Computed values

Formula  Case  Theory  Voronoi atomic spin population ρ [electrons]
monoclinic hafnium oxide  complex formed by a calcium-on-hafnium substitution and a carbon-on-oxygen substitution, charge -1, spin 1/2, on the O site with 3 Hf at a mean 2.08 Å, about C1 symmetry, nucleus: O with 3 Hf at 2.05 to 2.09 Å, 2.76 Å from the atom with the most spin  r2SCAN on HSE06 geometries  0.031